Computed values

Compound & Case & Theory & Remark & Result \\
\hline
heavily sodium-doped ZnSe (F-43m, 1.4×10²¹ dopant atoms/cm³ on 6.25% of the zinc sites) & neutral dopants in a periodic supercell, undoped r2SCAN lattice parameters & r²SCAN & the same calculation in HSE06 missed its lab check & change from spin-orbit coupling in the optical effective mass (undoped host with as many holes in rigid bands) 26 % \\
MoS$_{2}$ (2H polytype, P63/mmc) containing 3.7×10²⁰ Sb atoms per cm³ on 1% of its S lattice sites & charge-neutral periodic doped supercell of the layered bulk, at the pristine r2SCAN+rVV10 lattice parameters & r2SCAN on r2SCAN+rVV10 geometries & the same calculation in HSE06 missed its lab check & change from spin-orbit coupling in the optical effective mass (undoped host with as many holes in rigid bands) 0.0 % \\
Be-substituted GaSb (F-43m, 3.12% Be occupancy on the Ga site, 5.5×10²⁰ cm⁻³) & host at its undoped r2SCAN+rVV10 lattice constants, with regularly spaced neutral dopants & r²SCAN & the same calculation in HSE06 missed its lab check & change from spin-orbit coupling in the optical effective mass (undoped host with as many holes in rigid bands) 27 % \\
wurtzite CdSe (P63mc) with I on 2.78% of the Se sites (4.9×10²⁰ cm⁻³) & periodic array of neutral dopants, at the undoped r2SCAN+rVV10 lattice & r²SCAN & the same calculation in HSE06 missed its lab check & change from spin-orbit coupling in the optical effective mass (undoped host with as many electrons in rigid bands) 0.0 % \\
heavily phosphorus-doped ZnSe (F-43m, 1.4×10²¹ dopant atoms/cm³ on 6.25% of the selenium sites) & neutral dopants in a periodic supercell, undoped r2SCAN lattice parameters & r²SCAN & the same calculation in HSE06 missed its lab check & change from spin-orbit coupling in the optical effective mass (undoped host with as many holes in rigid bands) 26 % \\